CuAl2 (copper dialuminide) (space group I4/mcm), interstitial O paired with Cl sitting off-centre in the Al vacancy, θ-phase structure, supercell of 96 sites, pair separation 4.26 Å, no shared host neighbors, Cl with 3 Al neighbors, O with 4 Al neighbors
functional: DFT (r2SCAN)
shortest O-Al distance: 1.90 Å

O segregated at the fcc Al Σ5 (310)[001] symmetric tilt GB, at interstitial sites, 0.99 atoms nm⁻² of solute
functional: DFT (r2SCAN)
shortest O-Al distance: 1.86 Å
expansion normal to the boundary, relative to the clean one: 0.06 Å